Q: What does DFT-PBEsol give for N diffusion along the coincident-site Cu(111)/Si₃N₄(0001) heterointerface (β-Si₃N₄) (matched at 9:1 surface cells, rotated by 0°, Si3N4 strained by -0.3% and -0.3%) (remark: the same calculation in r2SCAN missed its lab check; an idealized interface)?
A: The Em of interstitial N along [1̄01] is 2.28 eV and the Em of interstitial N along [12̄1] is 2.28 eV.

Q: What does DFT-PBEsol give for N transport along the Σ5 (001) twist grain boundary in fcc Ir (remark: the same calculation in r2SCAN missed its lab check)?
A: The Em of interstitial N along [310] is 1.76 eV and the Em of interstitial N along [1̄30] is 1.76 eV.

Task: estimate the DFT-r2SCAN result for N diffusion in bulk Ru (remark: this method missed its lab check).
Answer: migration energy of the N interstitial 1.01 eV